Computed values

According to r²SCAN+rVV10, the (010) surface of InGa3O6 in P-1 has an E_vac − E_CBM (semilocal DFT) of 4.31 eV and a semilocal ionisation potential IP = E_vac − EV of 6.97 eV.
At the r²SCAN+rVV10 level, a (100)-oriented surface of Na2WO4 in Fd-3m (remark: about 0.7 eV more on a face of like energy) shows an E_vac − E_CBM (semilocal DFT) of 1.21 eV and a semilocal ionisation potential IP = E_vac − EV of 6.92 eV.